Simulation summary

## NH<sub>2</sub>- and NH-covered beta-phase Si<sub>3</sub>N<sub>4</sub>(0001) (6.0 and 6.0 per nm², respectively), C atom (in a molecule with no bond to the surface; bonded to 2 H, N and C; one of 4 alike) of intact adsorbed Hf(NEtMe)4, surface coverage 0.67 nm⁻²
r²SCAN ΔSCF on r²SCAN+rVV10 geometries results
remark: its lab check passed, but had no case like this
C 1s core-level binding energy (CLBE, from the surface's pre-adsorption vacuum level, aligned to one measured peak): 290.29 eV

## SiO<sub>2</sub>(101) (α-cristobalite, OSiMe3: 2.4 nm⁻², OH: 2.4 nm⁻²), C atom (in a molecule with no bond to the surface; bonded to 3 H and C; one of 4 alike) of intact adsorbed Si(OEt)4, surface coverage 0.61 nm⁻²
HSE06 ΔSCF on r²SCAN+rVV10 geometries results
remark: its lab check passed, but had no case like this; one of several forms of this termination
C 1s core-level binding energy (CLBE, from the surface's pre-adsorption vacuum level, aligned to one measured peak): 289.71 eV

## unpassivated diamond (100) 2×1 with symmetric dimers, C atom (in CH3; bonded to 3 H, and to C of the surface) of reacted AlMe2Cl (split into CH2AlCl (on C), CH3 (on C) and H (on C)), surface coverage 0.99 nm⁻²
HSE06 ΔSCF on r²SCAN+rVV10 geometries results
remark: its lab check passed, but had no case like this; other products may be lower
C 1s core-level binding energy (CLBE, from the surface's pre-adsorption vacuum level, aligned to one measured peak): 290.40 eV
ΔE<sub>B</sub>(C 1s) relative to the substrate line: -0.60 eV

## hydroxylated wz-ZnO(0001) (5.6 μ-OH nm⁻²), C atom (in C3H9O3Sn; bonded to 3 H and O; one of 3 alike) of the adsorbed product of the step O-H* + Sn(OMe)4 → O-Sn(OMe)3* + MeOH, surface coverage 0.92 nm⁻²
HSE06 ΔSCF on r²SCAN+rVV10 geometries results
remark: its lab check passed, but had no case like this; the slab has an unscreened polarization field; the slab's own field lowers the top's lines by roughly 0.2 eV against the substrate's; the product may have lower forms
C 1s core-level binding energy (CLBE, from the surface's pre-adsorption vacuum level, aligned to one measured peak): 289.56 eV

## clean Cu<sub>2</sub>O(111) surface, C atom (bonded to O and Mo; one of 4 alike) of intact adsorbed Mo(CO)6, surface coverage 0.81 nm⁻²
HSE06 ΔSCF on r²SCAN+rVV10 geometries results
remark: its lab check passed, but had no case like this; another termination may be more stable; the surface is metastable, as it has a lower form; partly dissociated, with a bond stretched by over 18%; includes a rearrangement of the slab; a bond of the surface opens; less sure, as electrons probably drifted into a level that the hole pulls down
C 1s core-level binding energy (CLBE, from the surface's pre-adsorption vacuum level, aligned to one measured peak): 292.54 eV

## bare, unpassivated amorphous Al<sub>2</sub>O<sub>3</sub>, C atom (bonded to 3 H and C; one of 2 alike) of intact adsorbed ZnEt2, surface coverage 0.90 nm⁻²
r²SCAN ΔSCF on r²SCAN+rVV10 geometries results
remark: its lab check passed, but had no case like this; one small patch, and a learned potential made the glass; at best metastable, as a reacted form is lower; a bond of the surface opens
C 1s core-level binding energy (CLBE, from the surface's pre-adsorption vacuum level, aligned to one measured peak): 289.71 eV

## hydroxylated β-Ga2O3(010), with 5.8 terminal OH and 5.8 bridging OH per nm², C atom (in C5H5Mg; bonded to H, 2 C and Mg; one of 5 alike) of the adsorbed product of the step O-H* + MgCp2 → O-Mg(C5H5)* + CpH, coverage 0.73 per nm²
HSE06 ΔSCF on r²SCAN+rVV10 geometries results
remark: its lab check passed, but had no case like this; the product may have lower forms
C 1s core-level binding energy (CLBE, from the surface's pre-adsorption vacuum level, aligned to one measured peak): 288.89 eV

## clean (110) surface of tantalum, C atom (in C6H18N3Ti; bonded to 3 H and N; C-N 1.47 Å; one of 5 alike) of the adsorbed product of the step Ti(NMe2)4 → Ti(NMe2)3* + NMe2*, surface coverage 0.81 nm⁻²
PBEsol ΔSCF on r²SCAN+rVV10 geometries results
remark: its lab check passed, but had no case like this; the product may have lower forms
binding energy of the C 1s photoemission line (zero at the Fermi level, calibrated using one measured line): 285.54 eV